First-principles data

crystal	space group	case	theory	remark	result
Sn3Ni2RhSc3	-	slab model of the (10-10) surface, about 13 Å thick (on the ordered crystal's own axes), with Hf for the outermost Sc	PBEsol	-	electron work function 4.2 eV
Ga2CuAsTe2 (100)	I-4m2, #119	4.2 Å film	HSE06	-	theoretical lowest direct bandgap 1.060 eV
Bi2Sc2Sb2Te9	Cm, #8	-	N12	doubtful: differences from other cells or methods may come from unequal k-meshes, smearings or other settings	electron effective mass 1.03 mₑ
Mo3TaSe7Te	P1, #1	P_{Se} defect (site 1 of 7), 1 in 14	r²SCAN+D3(BJ)	-	D(E) averaged from about 0.4 eV below to about 0.4 eV above E_F 0.376 states/eV per atom
SrP4	P21/c	neutral P vacancy (3-fold site), 30-atom cell	r2SCAN	-	average outward displacement of the defect's nearest neighbors -0.162 angstrom; maximum atomic displacement in the host lattice 0.986 angstrom
ordered Ta1.5Nb0.5VC3	P3m1, #156	Vac_{C}× defect (site 1 of 6), 48-atom cell	HSE12	-	D(E) averaged from about 0.4 eV below to about 0.4 eV above E_F 0.278 states/eV per atom
ordered Cd0.8Hg0.2S0.8Se0.2 (010)	Cm, #8	6.2 Å film	SOGGA	-	theoretical lowest direct bandgap 1.487 eV
ordered PtSe1.2Te0.8	P3m1, #156	P_{Se} defect (site 4 of 6), 1 in 18	r²SCAN+D3(BJ)	-	lattice constant a 3.869 angstrom; unit-cell edge length c 25.43 angstrom; mean distance between the dopant and its 3 nearest neighbours 2.422 angstrom; atomic volume change ΔΩ/Ω_0 -0.867 %